Simulation summary

DFT-r2SCAN run on PrCo4B4 (No. 86) finished: density of states at the Fermi energy = 0.23 per eV per atom
DFT-r2SCAN run on CrNiIr2 (No. 139) finished: Curie–Weiss θ = 358 K
r2SCAN+rVV10 run on Cu(O2)F2 (No. 12) finished: fully spin-polarised energy range at the top of the valence band = 0.02 eV, absolute difference between majority- and minority-spin CBM energies = 1.55 eV
DFT-r2SCAN run on MoIr (No. 123), iridium-193 Mössbauer spectra finished: electric quadrupole splitting at the iridium nucleus = 0.03 mm/s
DFT-r2SCAN run on Zr3NiIr2InGa2 (No. 38) finished: Ir-site Vzz = 41.8 ×10²¹ V/m², EFG asymmetry parameter η at the Ir site = 0.14
DFT-r2SCAN run on Mn6Co5Ir (No. 71) finished: Ir-site Vzz = 2.01 ×10²¹ V/m², EFG asymmetry parameter η at the Ir site = 0.49, magnitude of the Ir quadrupole coupling constant = 39.7 MHz, maximum iridium nuclear quadrupole resonance (NQR) frequency = 20.7 MHz
r2SCAN + spin-orbit coupling run on Y3Mg2VS8 (R-3m) finished: magnetic anisotropy constant K = 0.0014 MJ/m³, magnetocrystalline anisotropy (MCA) = 0.0029 meV per magnetic atom
r2SCAN with HSE06 band edges run on hexagonal BaAl2O4 (P63), O vacancy, site 6c at 0.18 0.68 0.74 (remark: further charges may be stable) finished: 300 K emission peak width (FWHM) for capture of a VBM hole by the +1 charge state = 0.84 eV